Computed values

Compound, Symmetry, System, Method, Remark, Defect formation energy [eV]
ordered Hf₀.₂₅Zr₀.₇₅P, #156, "neutral P vacancy defect (v_P) (site 2 of 4), 32-atom simulation cell, with respect to the elemental phases", r²SCAN-L, doubtful: it includes the strain energy of another functional's geometry, 3.90
Ag₄Au₃Pt, #2, "neutral Pt vacancy defect (v_Pt), 32-atom simulation cell, with respect to the elemental phases", HSE06, doubtful: it includes the strain energy of another functional's geometry, 1.23
Al₃Pt₂, #164, "neutral Pt vacancy defect (v_Pt), Pt-rich limit, 45-atom supercell", LDA, doubtful: it includes the strain energy of another functional's geometry, 3.28
Ni₄Pt₄Fe, #139, "neutral Ni vacancy defect (v_Ni), 27-atom simulation cell, with respect to the elemental phases", r²SCAN, -, 1.61
Pd₄Zr₃Sb₄, #1, "neutral native Zr interstitial (Zrᵢ), 33-atom simulation cell, with respect to the elemental phases", MACE-MPA-0 (machine-learned potential), -, -1.67
Ga₂PdRhSc₄, #166, "neutral Rh vacancy defect (v_Rh), 32-atom simulation cell, with respect to the elemental phases", HSE06, doubtful: it includes the strain energy of another functional's geometry, 2.42
RuNb₂Si₂, #12, "neutral Si vacancy defect (v_Si), 30-atom simulation cell, with respect to the elemental phases", MACE-MPA-0 (machine-learned potential), doubtful: it relaxed to a cell whose proportions differ from the given one's by over 8%, 2.09
Ga₉Cu₂Sc₃, #71, "neutral Cu vacancy defect (v_Cu), 42-atom simulation cell, with respect to the elemental phases", LDA, doubtful: it includes the strain energy of another functional's geometry, 0.65
CsRb3Cd2Sn2, Pm, "neutral Cs-on-Rb antisite (site 1 of 3), 32-atom cell, from the pure elements", GGA-PBEsol, -, -0.03
Ti₄Pb₂O₉F₂, #12, "neutral F vacancy defect (v_F), 34-atom simulation cell, with respect to the elemental phases", GGA-PBEsol, -, 4.70
Cd6SSe4Te, Cm, "neutral Cd vacancy (site 5 of 6), 36-atom cell, from the pure elements", r²SCAN+SOC, doubtful: it includes the strain energy of another functional's geometry, 3.49
Co₂FeHf₃, #164, "neutral antisite Co on the Hf sublattice (Co_Hf) (next to 4 Co and 4 Fe), 36-atom simulation cell, with respect to the elemental phases", MACE-MPA-0 (machine-learned potential), -, 1.45
Sn3Ge5, Cm, "neutral Sn vacancy (site 3 of 3), 32-atom cell, Ge-rich", PET-OMat-S (machine-learned potential), -, 2.24
FeSr₂As₂O₆, #12, "neutral native O interstitial (Oᵢ), 33-atom simulation cell, with respect to the elemental phases", HSE06, doubtful: it includes the strain energy of another functional's geometry, -1.63
Ga₄InAu₃Ba₂, #115, "neutral Au vacancy defect (v_Au) (5-fold site), 30-atom simulation cell, with respect to the elemental phases", rev-vdW-DF2, doubtful: it includes the strain energy of another functional's geometry, 1.75
NiTeO₂, #166, "neutral antisite Te on the Ni sublattice (Te_Ni), 32-atom simulation cell, with respect to the elemental phases", r²SCAN, doubtful, 1.09